Calculated properties

Ti2AlC (No. 166); r2SCAN; r2SCAN electron-phonon resistivity at 300 K in the lowest-resistivity direction, including any SOC correction: 10.64 μΩ·cm
Ga3Al5O12 (Cm); HSE06; theoretical bandgap energy: 5.40 eV